Computed values

Q: What does r2SCAN give for trigonal Co₂CuAl₃ (P3̄m1, No. 164)?
A: The shear modulus is 92 GPa and the Young's modulus is 232 GPa.

Q: What does r2SCAN give for monoclinic RbAuBr₃ (C2/m, No. 12)?
A: The shear modulus is 5 GPa and the Young's modulus is 14 GPa.

Q: What does r²SCAN+U give for orthorhombic NiCoAlO₄ (Imma, No. 74)?
A: The shear modulus is 105 GPa and the Young's modulus is 270 GPa.

Task: estimate the r2SCAN result for Ti4C3S (P3m1) (no spin).
Answer: shear modulus 166 GPa and Young's modulus 397 GPa